Computed values

melt-quenched amorphous InGaZnO4 (quench rate 3 K/ps), O atom (bonded to 2 In and 1 Ga at 1.80 to 2.16 Å), undefected host, quenched structure no. 7 / LAK on r2SCAN geometries (remark: such values missed their lab check; a learned potential made the glass) / C_Q(¹⁷O) 4.76 MHz
amorphous Ga2O3, O atom (bonded to 3 Ga; 3.33 Å from the defect) at an O vacancy (charge +2; the missing O was bonded to 3 Ga; nearest metals Ga at 2.4 Å, Ga at 2.5 Å, Ga at 2.6 Å, Ga at 3.5 Å and Ga at 3.5 Å) / r2SCAN (remark: such values missed their lab check; a learned potential made the glass; includes a lasting rearrangement of the glass) / C_Q(¹⁷O) 5.63 MHz / asymmetry ηQ of the quadrupole coupling tensor 0.73
amorphous In-Ga-Zn-O (In:Ga:Zn = 1:1:4), O atom (bonded to 4 Zn at 1.94 to 1.97 Å), undefected host, quenched structure no. 3 / LAK on r2SCAN geometries (remark: such values missed their lab check; a learned potential made the glass) / C_Q(¹⁷O) -2.21 MHz
amorphous In-Ga-Zn-O (In:Ga:Zn = 2:1:2), O atom (bonded to 1 In, 1 Ga and 2 Zn; 3.85 Å from the defect) at interstitial H (charge -1; as a hydroxyl; nearest metals Zn at 2.4 Å, Zn at 2.4 Å, Zn at 2.6 Å, In at 2.9 Å and In at 3.0 Å) / HSE06 on r2SCAN geometries (remark: such values missed their lab check; a learned potential made the glass; it may ionize in a larger cell; metals trap two of the electrons, and in HSE06 such forms are almost never as stable as charge +1; includes a lasting rearrangement of the glass; the sign means little, as η is near 1) / C_Q(¹⁷O) 1.53 MHz
amorphous In-Ga-Zn-O (In:Ga:Zn = 4:1:1), O atom (bonded to 2 In, 1 Ga and 1 Zn; 2.79 Å from the defect) at an O vacancy holding one H (charge -1; as H on metal; the missing O was bonded to 4 In; nearest metals Ga at 1.7 Å, In at 1.7 Å, In at 1.8 Å, In at 3.2 Å and Zn at 3.6 Å) / LAK on r2SCAN geometries (remark: such values missed their lab check; a learned potential made the glass; it may ionize in a larger cell; metals trap two of the electrons, and in HSE06 such forms are almost never as stable as charge +1) / C_Q(¹⁷O) -1.40 MHz
amorphous ternary oxide containing indium and gallium in a mole ratio of 3 to 1, O atom (bonded to 3 In and 1 Ga; 2.93 Å from the defect) at an O vacancy (charge 0; the missing O was bonded to 2 In and 2 Ga; nearest metals Ga at 1.8 Å, In at 1.9 Å, Ga at 2.2 Å, In at 2.7 Å and Ga at 3.3 Å) / r2SCAN (remark: such values missed their lab check; a learned potential made the glass; it may ionize in a larger cell; the sign means little, as η is near 1) / C_Q(¹⁷O) -4.08 MHz / asymmetry ηQ of the quadrupole coupling tensor 0.90
a-In2O3, O atom (bonded to 4 In; 3.17 Å from the defect) at an O vacancy holding one H (charge +1; as H on metal; the missing O was bonded to 3 In; nearest metals In at 2.0 Å, In at 2.2 Å, In at 2.5 Å, In at 3.2 Å and In at 3.7 Å) / r2SCAN (remark: such values missed their lab check; a learned potential made the glass) / C_Q(¹⁷O) -3.46 MHz / asymmetry ηQ of the quadrupole coupling tensor 0.61
amorphous In-Ga-Zn-O (In:Ga:Zn = 1:2:1), O atom (bonded to 1 In and 2 Ga at 1.82 to 2.26 Å), undefected host, quenched structure no. 1 / r2SCAN with semicore states (remark: such values missed their lab check; a learned potential made the glass) / C_Q(¹⁷O) 5.62 MHz
amorphous ternary oxide containing indium and gallium in a mole ratio of 1 to 5, O atom (bonded to 1 In and 2 Ga; 2.64 Å from the defect) at interstitial H (charge -1; as H on metal; nearest metals Ga at 1.7 Å, In at 2.3 Å, Ga at 2.5 Å, In at 2.8 Å and In at 3.1 Å) / HSE06 on r2SCAN geometries (remark: such values missed their lab check; a learned potential made the glass; usually not the lowest form at this charge) / C_Q(¹⁷O) 4.26 MHz
amorphous In-Zn oxide (In:Zn = 2:1), O atom (bonded to 3 In; 3.85 Å from the defect) at an O vacancy (charge 0; the missing O was bonded to 3 In; nearest metals In at 1.4 Å, In at 2.1 Å, In at 2.4 Å, In at 3.3 Å and In at 3.3 Å) / LAK on r2SCAN geometries (remark: such values missed their lab check; a learned potential made the glass) / C_Q(¹⁷O) 4.81 MHz
amorphous In-Ga-Zn-O (In:Ga:Zn = 1:1:2), O atom (bonded to 2 In and 1 Zn; 3.47 Å from the defect) at interstitial H (charge -1; as H on metal; nearest metals Zn at 1.5 Å, In at 2.0 Å, In at 3.3 Å, Zn at 3.6 Å and In at 3.7 Å) / r2SCAN (remark: such values missed their lab check; a learned potential made the glass; usually not the lowest form at this charge; includes a lasting rearrangement of the glass) / C_Q(¹⁷O) 4.01 MHz / asymmetry ηQ of the quadrupole coupling tensor 0.33
amorphous In-Ga-Zn oxide (In:Ga:Zn = 10:1:1), O atom (bonded to 2 In and 1 Ga at 1.82 to 2.08 Å), defect-free, quenched sample 2 / HSE06 on r2SCAN geometries (remark: such values missed their lab check; a learned potential made the glass) / C_Q(¹⁷O) 5.19 MHz
amorphous ternary oxide containing indium and gallium in a mole ratio of 1 to 2, O atom (bonded to 1 In and 2 Ga at 1.89 to 2.05 Å), undefected host, quenched structure no. 2 / LAK on r2SCAN geometries (remark: such values missed their lab check; a learned potential made the glass) / C_Q(¹⁷O) 4.63 MHz
amorphous In-Ga-Zn oxide (In:Ga:Zn = 2:3:1), O atom (bonded to 1 In and 2 Ga at 1.83 to 2.24 Å), defect-free, quenched sample 2 / r2SCAN (remark: such values missed their lab check; a learned potential made the glass) / C_Q(¹⁷O) 5.77 MHz / asymmetry ηQ of the quadrupole coupling tensor 0.35
amorphous In-Ga-Zn-O (In:Ga:Zn = 2:1:1), O atom (bonded to 2 In and 1 Ga; 3.85 Å from the defect) at an O vacancy (charge 0; the missing O was bonded to 1 Ga and 2 Zn; nearest metals Ga at 1.6 Å, Zn at 1.6 Å, Zn at 2.8 Å, Zn at 3.0 Å and Zn at 3.3 Å) / HSE06 on r2SCAN geometries (remark: such values missed their lab check; a learned potential made the glass) / C_Q(¹⁷O) 5.31 MHz
amorphous In-Ga-Zn-O (In:Ga:Zn = 1:3:6), O atom (bonded to 2 Ga and 1 Zn; 3.08 Å from the defect) at an O vacancy holding one H (charge -1; as H on metal; the missing O was bonded to 1 In, 2 Ga and 1 Zn; nearest metals Ga at 1.7 Å, Ga at 1.7 Å, Zn at 1.9 Å, In at 2.6 Å and Ga at 3.2 Å) / HSE06 on r2SCAN geometries (remark: such values missed their lab check; a learned potential made the glass; metals trap two of the electrons, and in HSE06 such forms are almost never as stable as charge +1) / C_Q(¹⁷O) 4.25 MHz
amorphous In-Ga-Zn-O (In:Ga:Zn = 1:3:2), O atom (bonded to 1 In, 1 Ga and 2 Zn; 2.67 Å from the defect) at an O vacancy (charge 0; the missing O was bonded to 1 Ga and 3 Zn; nearest metals Zn at 1.4 Å, Ga at 1.6 Å, Zn at 2.0 Å, Zn at 2.0 Å and Ga at 3.1 Å) / r2SCAN (remark: such values missed their lab check; a learned potential made the glass; the sign means little, as η is near 1) / C_Q(¹⁷O) 3.22 MHz / asymmetry ηQ of the quadrupole coupling tensor 0.98
amorphous In-Ga-Zn-O (In:Ga:Zn = 5:1:3), O atom (bonded to 3 In and 1 Zn; to 3 In without the defect; 3.92 Å from the defect) at an O vacancy (charge 0; the missing O was bonded to 2 In, 1 Ga and 1 Zn; nearest metals Ga at 1.8 Å, In at 2.1 Å, In at 2.1 Å, Zn at 2.5 Å and Ga at 3.5 Å) / LAK on r2SCAN geometries (remark: such values missed their lab check; a learned potential made the glass) / C_Q(¹⁷O) -2.35 MHz
amorphous In-Ga-Zn-O (In:Ga:Zn = 3:1:2), O atom (bonded to 2 In and 1 Zn; 3.82 Å from the defect) at interstitial H (charge -1; as a hydroxyl; nearest metals Zn at 2.3 Å, Zn at 2.5 Å, In at 2.8 Å, In at 2.8 Å and Zn at 2.9 Å) / LAK on r2SCAN geometries (remark: such values missed their lab check; a learned potential made the glass; it may ionize in a larger cell; metals trap two of the electrons, and in HSE06 such forms are almost never as stable as charge +1) / C_Q(¹⁷O) 4.76 MHz
amorphous In-Ga-Zn-O (In:Ga:Zn = 4:2:3), O atom (bonded to 1 In and 3 Zn at 1.99 to 2.11 Å), undefected host, quenched structure no. 6 / r2SCAN with semicore states (remark: such values missed their lab check; a learned potential made the glass) / C_Q(¹⁷O) 1.65 MHz
amorphous ternary oxide containing indium and zinc in a mole ratio of 1 to 2, O atom (bonded to 2 In and 2 Zn; 3.21 Å from the defect) at an O vacancy (charge 0; the missing O was bonded to 4 In; nearest metals In at 1.7 Å, In at 1.8 Å, In at 2.5 Å, Zn at 2.9 Å and In at 2.9 Å) / LAK on r2SCAN geometries (remark: such values missed their lab check; a learned potential made the glass; includes a lasting rearrangement of the glass) / C_Q(¹⁷O) 2.20 MHz
amorphous In-Ga-Zn-O (In:Ga:Zn = 5:1:6), O atom (bonded to 2 In and 2 Zn; 3.87 Å from the defect) at interstitial H (charge +1; as a hydroxyl; nearest metals Zn at 2.6 Å, In at 2.7 Å, In at 2.7 Å, In at 2.9 Å and Zn at 2.9 Å) / HSE06 on r2SCAN geometries (remark: such values missed their lab check; a learned potential made the glass) / C_Q(¹⁷O) 2.88 MHz
amorphous ternary oxide containing indium and zinc in a mole ratio of 1 to 3, O atom (bonded to 1 In and 3 Zn; 2.91 Å from the defect) at an O vacancy holding two H (charge 0; as two H on metals; the missing O was bonded to 2 In and 2 Zn; nearest metals Zn at 1.9 Å, Zn at 2.3 Å, In at 2.4 Å, In at 2.6 Å and Zn at 2.7 Å) / r2SCAN (remark: such values missed their lab check; a learned potential made the glass; includes a lasting rearrangement of the glass; the sign means little, as η is near 1) / C_Q(¹⁷O) 2.02 MHz / asymmetry ηQ of the quadrupole coupling tensor 0.90
amorphous In-Ga-Zn oxide (In:Ga:Zn = 3:2:1), O atom (bonded to 1 In, 2 Ga and 1 Zn; 2.84 Å from the defect) at an O vacancy holding two H (charge +2; as one H on metal and a hydroxyl; the missing O was bonded to 2 In, 1 Ga and 1 Zn; nearest metals Ga at 1.9 Å, Zn at 2.4 Å, In at 2.7 Å, In at 3.0 Å and In at 3.7 Å) / HSE06 on r2SCAN geometries (remark: such values missed their lab check; a learned potential made the glass) / C_Q(¹⁷O) 1.21 MHz
amorphous In-Ga-Zn oxide (In:Ga:Zn = 3:1:1), O atom (bonded to 2 In and 1 Ga; 3.26 Å from the defect) at an O vacancy holding one H (charge -1; as H on metal; the missing O was bonded to 2 In and 1 Zn; nearest metals Ga at 1.1 Å, Zn at 1.8 Å, Zn at 2.0 Å, In at 3.3 Å and Zn at 3.4 Å) / r2SCAN (remark: such values missed their lab check; a learned potential made the glass; it may ionize in a larger cell; metals trap two of the electrons, and in HSE06 such forms are almost never as stable as charge +1) / C_Q(¹⁷O) -3.67 MHz / asymmetry ηQ of the quadrupole coupling tensor 0.69
amorphous In-Ga-Zn-O (In:Ga:Zn = 2:2:1), O atom (bonded to 3 In and 1 Ga at 1.99 to 2.58 Å), undefected host, quenched structure no. 5 / HSE06 on r2SCAN geometries (remark: such values missed their lab check; a learned potential made the glass) / C_Q(¹⁷O) 3.43 MHz